Calculations on an O atom (of a hydroxyl; neighbours Ga at 1.91 Å (which has 5 O), In at 2.31 Å (3 O); H at 0.967 Å; 0.97 Å from the defect) at interstitial H (charge -1; as a hydroxyl; nearest metals Ga at 2.4 Å, In at 2.6 Å, Ga at 2.7 Å, Ga at 2.9 Å and Zn at 3.1 Å) in melt-quenched amorphous InGaZnO₄ (quench rate 3 K/ps) with LAK on r2SCAN geometries (remark: such values missed their lab check; a learned potential made the glass; metals trap two of the electrons, and in HSE06 such forms are almost never as stable as charge +1; the sign means little, as η is near 1) yield a C_Q(¹⁷O) of -7.42 MHz and a η (EFG) of 0.87.